{"formula": "cubic CoSi₂ (cobalt disilicide)", "sg": "Fm3̄m, no. 225", "case": "Nb_Co", "xc": "r²SCAN", "remark": "not checked against measurements", "dissolution energy of Nb with elemental bulk Nb and Co as reference states [eV]": 2.64}
{"formula": "clean Cu(111) surface after addition of 4.6 H/nm²", "case": "recoil ejection of CuH from the surface, collective kick of the CuH unit (shared ligands in) along the surface normal, outward, 9 Cu–Cu, 1 Cu–H and 2 H–Cu bonds to the surface, Cu at −0.91 Å relative to the highest atom, 0.66 nm² cell, 0 K", "xc": "RPBE on r²SCAN geometries", "remark": "the same calculation in r2SCAN missed its lab check on differences between elements' cohesive energies", "unrelaxed removal energy of neutral CuH (all atoms fixed) [eV]": 3.59}